DFT results

crystal & space group & system & theory & remark & result \\
\hline
Cs4PbCTe & R3m & - & PET-OMat-S+D3(BJ) (machine-learned potential) & - & lowest optical-branch frequency at the BZ center (negative for an imaginary mode) -27.01 1/cm \\
InBSb2 & #156 & - & DFT (PBEsol) & - & lowest optical-branch frequency at the BZ center (negative for an imaginary mode) 25.59 1/cm \\
Zn2Ta2O7 & Fd-3m & - & MACE-MPA-0+D3(BJ) (machine-learned potential) & - & lowest optical-branch frequency at the BZ center (negative for an imaginary mode) -121.3 1/cm \\
vacancy-ordered double perovskite Cs2SnBr6 & Fm-3m & on the lattice of Cs2SnCl6 & r2SCAN meta-GGA & - & lowest optical-branch frequency at the BZ center (negative for an imaginary mode) 47.67 1/cm \\
InAlAsSb & P3m1 & -0.5% uniaxial strain along [11-20] & DFT (PBEsol) & - & lowest optical-branch frequency at the BZ center (negative for an imaginary mode) 32.02 1/cm \\
alpha-LiGaO2 & R-3m & -0.5% uniaxial strain along [0001] & PET-OMat-S (machine-learned potential) & - & lowest optical-branch frequency at the BZ center (negative for an imaginary mode) 183.5 1/cm \\
W4Nb & #166 & - & PET-OMAD-S (machine-learned potential) & - & lowest optical-branch frequency at the BZ center (negative for an imaginary mode) 153.3 1/cm \\
WMoN2 & #156 & - & DFT (PBE) & - & lowest optical-branch frequency at the BZ center (negative for an imaginary mode) 94.66 1/cm \\
LuScO2Br2 & #99 & - & PBE+D3(BJ) & - & lowest optical-branch frequency at the BZ center (negative for an imaginary mode) 36.11 1/cm; average ε∞ 4.561; orientationally averaged refractive index in the long-wavelength limit 2.136; linear birefringence (e-ray index minus o-ray index) -0.222 \\
PbCuOF & #129 & - & SevenNet-0 (machine-learned potential) & - & lowest optical-branch frequency at the BZ center (negative for an imaginary mode) -104.7 1/cm \\
CoCu2Al3 & P4/mmm & - & PET-OMat-S (machine-learned potential) & - & lowest optical-branch frequency at the BZ center (negative for an imaginary mode) 118.1 1/cm \\
Mn2PdCdSb2 & #160 & - & PET-OMat-S (machine-learned potential) & not the ground state & lowest optical-branch frequency at the BZ center (negative for an imaginary mode) 23.14 1/cm \\
ZrNBr & - & two-dimensional crystal, biaxially strained in plane by +1% & DFT-LDA & - & lowest optical-branch frequency at the BZ center (negative for an imaginary mode) 43.47 1/cm \\
WMo3S8 & #44 & - & GFN1-xTB (tight binding) & doubtful: it relaxed to a cell whose proportions differ from the given one's by over 8% & lowest optical-branch frequency at the BZ center (negative for an imaginary mode) 21.68 1/cm \\
In2SeS & #160 & - & PBE+D3(BJ) & - & lowest optical-branch frequency at the BZ center (negative for an imaginary mode) 41.16 1/cm \\
defect chalcopyrite ZnGa2Se4 & - & (001) biaxial strain, ε∥ = +3%, ε⊥ = 0 & DFT (PBE) & - & lowest optical-branch frequency at the BZ center (negative for an imaginary mode) 77.24 1/cm \\